First-principles data

compound, symmetry, method, bulk elastic modulus [GPa]
Al3Bi6Cs2Hf15, P-3m1, r2SCAN+rVV10, 49